NbWS4 (Pmmn, no. 59) by rev-vdW-DF2 => interlayer slip barrier per unit area 2.19 meV Å⁻², barrier height for layer gliding (at the higher-barrier gap where there are two) 2.19 meV Å⁻²
Ho2Rh3Ga5 (Ibam, no. 72) by r2SCAN meta-GGA => shear modulus G 52 GPa, E 138 GPa
(0001) ilmenite-type MgSnO3 surface by r2SCAN meta-GGA => ionisation energy 6.2 eV
stannite Cu2HgGeTe4 by HSE06 hybrid DFT => computed smallest valence-to-conduction band separation at the same k-point 0.42 eV
Mg2CdSe3 (Cc, no. 9) by r2SCAN with spin-orbit coupling => linear spin-splitting coefficient at the conduction band minimum (r2SCAN) 0.01 eV Å, Rashba-like share of the spin pattern at the bottom of the conduction band (r2SCAN meta-GGA) 0.00 %, valence-band-edge valley splitting calculated with r²SCAN 0.000 meV
PtAs (P-3m1, no. 164) by DFT (PBEsol) => total magnetic moment per atom 0.0 μB/atom
ScO (Fm-3m, no. 225) by r2SCAN+rVV10 => cell volume per atom 11 Å^3/atom
Hf2Al3 (Fdd2, no. 43) by r2SCAN meta-GGA => surface energy γ of the lowest-energy face in its most stable termination 1.89 J/m2
ErNbN2 (Pnma) by r2SCAN meta-GGA => density ρ 9.71 g/cm^3, decomposition energy ΔE_d (compound minus competing phases) 47 meV per atom, density of states at the Fermi level 0.17 per eV per atom
CaSn4Te5 (I4/mmm) by HSE06 hybrid DFT => computed band gap 0.6 eV
Ca2GdO3 (P-3m1), interstitial H by r2SCAN meta-GGA => E_b of one added H atom 0.07 eV, ΔV on adding one H atom 5.9 Å³, Δμ_tot of the cell upon incorporation of a single H atom 0.24 μB
SmThPo6 (Amm2) by r2SCAN+D4 => density ρ 9.78 g/cm^3, decomposition energy ΔE_d (compound minus competing phases) -15 meV per atom, density of states at the Fermi level 0.21 per eV per atom